DFT results

| Compound | Symmetry | Functional | Formation enthalpy [eV per atom] |
|---|---|---|---|
| orthorhombic Ba-Al-Au compound Ba2AlAu | No. 38 | DFT-HSE06 | -0.44 |